First-principles data

When an additional N atom in a-Ta₃₆Si₁₄N₅₀ (averaged over cells, excluding ZPE) is calculated with RPBE on rescaled r2SCAN geometries (remark: not checked against measurements; a saddle's energy may be too low, if the glass itself settled; a cell of the glass isn't fully settled; exchange with the host's own atoms wasn't searched, and may be easier; for H in metallic glasses such barriers are mostly above the measured ones; a learned potential made the glass), the activation energy of permeation (per atom, from N2 gas) is 1.47 eV.